crystal & symmetry & system & method & result \\
\hline
trigonal VMoC2 & P-3m1, #164 & (10-10) surface plane, 5.0 Å thick & r2SCAN+D3(BJ)-ATM & density of states N(E) averaged over approximately E_F ± 0.2 eV 0.456 states/eV per atom \\
orthorhombic KCsAs3 & Fmmm, #69 & - & HSE06 & enthalpy of formation -0.48 eV per atom \\